Computed values

With vdW-DF2, we obtain for a neutral native tellurium interstitial ($\mathrm{Te_{i}}$) in Ag$_{3}$Te (silver telluride) [C2/m] (Te-rich environment, 32 atoms per supercell) (remark: doubtful: it includes the strain energy of another functional's geometry) a defect formation energy of 5.5 eV.

With SevenNet-0+D3(BJ) (machine-learned potential), we obtain for a neutral interstitial lithium atom ($\mathrm{Li_{i}}$) in BaZnO$_{2}$ (barium zinc oxide) [Cmcm] (32-atom simulation cell, with respect to the elemental phases) a defect formation energy of -0.2 eV.

Calculations on the neutral carbon vacancy (VC) (site 1 of 2) in Nb$_{2}$TaCN$_{2}$ [P3m1] (48-atom simulation cell, with respect to the elemental phases) with PBEsol yield a defect formation energy of 1.7 eV.

Calculations on neutral gallium on the lanthanum site (GaLa) in intermetallic La$_{2}$PdZn$_{4}$Ga$_{3}$ [P$\bar{4}$m2] (30-atom simulation cell, with respect to the elemental phases) with MACE-MPA-0 (machine-learned potential) yield a defect formation energy of 3.0 eV.

Calculations on the neutral strontium vacancy (VSr) in intermetallic SrMgAgAl$_{2}$ [Imm2] (25-atom simulation cell, with respect to the elemental phases) with PBEsol yield a defect formation energy of 3.2 eV.

Calculations on the neutral tungsten vacancy (VW) in W$_{2}$TiMoTe$_{8}$ (tungsten titanium molybdenum telluride) [P$\bar{6}$m2] (36-atom simulation cell, with respect to the elemental phases) with BEEF-vdW (remark: doubtful: it includes the strain energy of another functional's geometry) yield a defect formation energy of 2.7 eV.

With N12, we obtain for the neutral cobalt vacancy (VCo) (site 1 of 2) in G-phase Al$_{16}$Co$_{7}$Ti$_{6}$ (29-atom simulation cell, with respect to the elemental phases) a defect formation energy of 1.4 eV.

With LDA, we obtain for neutral tellurium on the indium site (TeIn) (site 4 of 4) in Ga$_{4}$In$_{4}$Se$_{7}$Te [P1] (32-atom simulation cell, with respect to the elemental phases) (remark: doubtful: it includes the strain energy of another functional's geometry) a defect formation energy of 2.2 eV.

With r2SCAN, we obtain for neutral rhodium on the zinc site (RhZn) (next to 4 Rh and 8 Zn) in intermetallic RhCu$_{2}$Zn$_{5}$ [C2/m] (32-atom simulation cell, with respect to the elemental phases) (remark: doubtful) a defect formation energy of -0.2 eV.

Calculations on neutral aluminum on the gallium site (AlGa) (site 2 of 2) in GaAlP$_{2}$ (gallium aluminum phosphide) [Pmm2] (48-atom simulation cell, with respect to the elemental phases) with r2SCAN+rVV10 yield a defect formation energy of -0.4 eV.

Calculations on a neutral native tin interstitial ($\mathrm{Sn_{i}}$) in intermetallic PtNi$_{2}$Sn$_{4}$ [R$\bar{3}$m] (28-atom simulation cell, with respect to the elemental phases) with HSE06 (remark: doubtful: it includes the strain energy of another functional's geometry) yield a defect formation energy of 2.1 eV.

With r2SCAN, we obtain for the neutral selenium vacancy (VSe) in YInSe$_{2}$ (yttrium indium selenide) [R$\bar{3}$m] (28-atom simulation cell, with respect to the elemental phases) a defect formation energy of 3.9 eV.